DFT results

Formula & Symmetry & Functional & Theoretical VBM–CBM gap [eV] \\
\hline
Ca$_{3}$Sb$_{2}$S$_{4}$Te$_{2}$ & R-3m, #166 & B1WC & 1.68 \\
Co$_{3}$NiSi$_{2}$ & P-4m2, #115 & r²SCAN+rVV10 & 0.00 \\